monoclinic scandium pyrogermanate (Sc2Ge2O7) (C2/m), in the Sc2Si2O7 lattice | DFT (PBEsol) (remark: doubtful) | m_h* (harmonic average over directions) 1.672 m_0
monoclinic Ga2Al8P4Sb5As (C2), (001)-plane biaxial strain: -1% | DFT (PBEsol) | m_h* (harmonic average over directions) 0.207 m_0 | elastic strain energy 1.605 meV/atom | mean in-plane normal stress in the tension-positive convention -1.021 GPa
hexagonal Ba2SrI6 (P-62m) | DFT (PBEsol) | m_h* (harmonic average over directions) 0.790 m_0 | Hill-averaged shear modulus G_H 11.86 GPa | Hill-averaged Young's modulus 31.01 GPa | elastic constant C11 42.98 GPa | elastic constant C12 22.72 GPa
orthorhombic Mg4SSe2Te (C222), +0.8% strain applied along the [001] axis | r2SCAN meta-GGA | m_h* (harmonic average over directions) 1.363 m_0 | elastic strain energy 0.146 meV/atom | uniaxial tensile stress (negative in compression) 0.227 GPa
monoclinic Sc2In2Al3N7 (Cm), -1.6% strain applied along the [010] axis | DFT (PBEsol) | m_h* (harmonic average over directions) 1.093 m_0 | elastic strain energy 2.251 meV/atom | uniaxial tensile stress (negative in compression) -4.284 GPa
trigonal SrMg2As2O8 (P-3) | AM05 (remark: doubtful) | m_h* (harmonic average over directions) 7.833 m_0
rhombohedral CsRbBr2Cl4 (R-3m) | optB88-vdW (remark: doubtful) | m_h* (harmonic average over directions) 2.550 m_0
trigonal zinc sulphide (ZnS) (P3m1), (10-10)-plane biaxial strain: +2% | r2SCAN meta-GGA | m_h* (harmonic average over directions) 0.461 m_0 | elastic strain energy 6.435 meV/atom | mean in-plane normal stress in the tension-positive convention 2.739 GPa [measured: unstrained ZnS (phase not stated): hole mass = 0.57 m_e (average weighted mass)]